DFT results

At the PBEsol on HSE06 geometries level, W on Hf's site next to Zr on Hf's site in monoclinic HfO2 in P21/c (charge 0, spin 1, about C1 symmetry, nucleus: Hf with 7 O at 2.04 to 2.25 Å, 3.41 Å from the atom with the most spin) (remark: hardly checked against measurements for such a metal; the isotropic part lacks core polarization) shows a Hf-177 isotropic HFCC of 10.2 MHz and a ¹⁷⁷Hf anisotropic hyperfine parameter b (A∥ = a + 2b) of 0.33 MHz.